Simulation summary

| formula | symmetry | functional | result |
|---|---|---|---|
| indium(I) chloride (InCl) | Fm-3m | HSE | computed minimum direct energy gap 1.85 eV |
| LiAgF3 | Im-3 | r²SCAN | total magnetic moment per atom 0.10 μB per atom |
| Th₂Ni₃La₂O₁₀ | I4/mmm | r²SCAN | ΔE_f -2.77 eV atom⁻¹ |
| K₂F₅ | C2/m | r2SCAN+rVV10 | G 10 GPa; Young's modulus (Y) 26 GPa |
| delta-Al₃Pd₂ | - | r²SCAN | G 74 GPa; Young's modulus (Y) 189 GPa |
| BeHf | Pm-3m | GGA-PBE | volume 15.2 Å3/atom |
| Cs₃Sb₇ | R3m | HSEsol | computed energy gap 1.68 eV |
| iron(II) phosphite (FeHPO₃) | Pnma | HSE | ΔE_f -1.68 eV atom⁻¹ |
| Li3Mn(CN2)N | P4/nmm | r²SCAN | volume 10.9 Å3/atom |
| VTiBa₂O₆ | I4mm | r²SCAN | ΔE_f -3.17 eV atom⁻¹ |
| RbTlPb2F6 | P4mm | HSEsol | volume 19.5 Å3/atom |
| Lu₂AsH₃ | P-3m1 | r²SCAN | volume 12.7 Å3/atom |
| ordered CsBa₀.₅Sr₀.₅Bi | P2₁/m | r2SCAN+rVV10 | total magnetic moment per atom 0.00 μB per atom |
| L12 Pd3Sn | Pm-3m | r²SCAN | crystal density 11.35 g/cc; cohesive energy of the solid 4.39 eV atom⁻¹; DOS(E_F) 0.207 per eV per atom |
| NiSrF₆ | R-3m | r2SCAN+rVV10 | computed minimum direct energy gap 2.14 eV |
| niobium dioxide chloride (NbO₂Cl) | Pnma | HSE | computed minimum direct energy gap 4.12 eV |